DFT results

a mean-field microkinetic model on RPBE//rev-vdW-DF2 (worse than guessing on published processes) gives thermal ALD of Ir on Ir(111) from Ir(Me-amd)(CO)2, then H2 (doses: 10 Pa for 2 s then 100 Pa for 10 s, with 5 s purges, Me-amd: N,N'-dimethylacetamidinate) (remark: this model missed its lab check; the model has no sink for the precursor's carbon, so any that stays limits growth; self-limited growth, with solid C favoured; growth that counts as self-limited may still rise with the dose) a net Ir GPC at 300 °C of 0.51 atoms/nm² and a net Ir GPC at 400 °C of 0.64 atoms/nm².